Experiment gives Ag4HgGe2S7 (Cc) a density of 5.321 g/cm³ (monoclinic, calculated from X-ray cell). With r²SCANh, we obtain for Ag4HgGe2S7 in Cc a computed least direct gap of 1.64 eV, a computed band gap with spin-orbit coupling of 1.57 eV, a density of 5.24 g/cm³ and an energy above competing phases of 1 meV/atom.

Calculations on TiSn3O8 in Immm with Boltzmann equation in the hybrid HSE06 yield a share of the lattice thermal conductivity that is tunnelling between modes at 300 K by the Boltzmann equation in HSE06 of 2.00 %, a ratio of the best direction's lattice thermal conductivity to the worst's at 300 K by the Boltzmann equation in HSE06 of 1.50, a lattice thermal conductivity in its worst direction at 300 K by the Boltzmann equation in HSE06 of 17.27 W/(m K), a mean width of the phonons, as a share of their frequency, at 300 K by the Boltzmann equation in HSE06 of 1.40 % and a mean lattice thermal conductivity in HSE06 at 300 K of 20.95 W/(m K).

With r²SCAN+rVV10, we obtain for MgCd2Te3 in Imm2 a lattice thermal conductivity in its best direction at 300 K by the Boltzmann equation in r2SCAN of 4.59 W/(m K).

With DFT (r2SCAN), we obtain for GaNb4Se8 in F-43m a mean ε2 of the transitions between bands from 800 to 2500 nm of 5.1, a mean absorption of a small sphere in water from 700 to 1350 nm of 3.3 μm² per μm³ and a mean absorption of a small sphere in water from 400 to 700 nm of 7.8 μm² per μm³.

Calculations on K3Ag9Sb4S12 in I-4 with DFT (r2SCAN) yield a volume of 24.7 Å³/atom.

With DFT (r2SCAN), we obtain for AcIr3Ga2 in P6/mmm a ratio of the second-greatest to the greatest of the three principal plasma energies of 0.43, a share of sunlight that a flat surface absorbs of 36 %, a transmittance of daylight through a film 10 nm thick of 34 %, a plasmonic quality −ε1/ε2 at 633 nm of 0.58, a reflectance at 633 nm of 62 % and a contrast of the reflectance between polarisations at 633 nm of 33 points.

Calculations on HgAsO3 in P-31m with r²SCAN+rVV10 yield a density of 6.91 g/cm³, an energy above competing phases of -8 meV/atom and a cohesive energy of 3.56 eV/atom.

Calculations on BiAs2Te3 in P-3m1 with r²SCAN+rVV10 yield a bulk modulus of 39 GPa.

Calculations on BaV4O9 in P4/n with r²SCAN+U yield a formation energy of -2.65 eV/atom.

With DFT (r2SCAN), we obtain for the (131) facet of Zr2Se2S in C2/m a work function of 3.85 eV.

With r²SCAN+rVV10, we obtain for OsAsP in P2/m a shear modulus of 152 GPa and a Young's modulus of 365 GPa.

Calculations on CuTa2O6 in P42/mnm with DFT (r2SCAN) yield a volume of 11.3 Å³/atom.

Calculations on the (010) facet of Sc7Al3 in Cmmm with DFT (r2SCAN) yield a surface energy of 1.09 J/m2.

Calculations on the (110) facet of La2InTe in Fm-3m with DFT (r2SCAN) yield a work function of 3.46 eV.

In the lab, LiC6 (P6/mmm) shows a band gap of 0 eV (a metal, no gap). Calculations on LiC6 in P6/mmm with DFT (r2SCAN) yield a computed band gap of 0.00 eV.

With DFT (r2SCAN), we obtain for CuAs3 in I-42d a density of 5.54 g/cm³, a cohesive energy of 3.08 eV/atom and a states at Fermi level of 0.068 per eV per atom.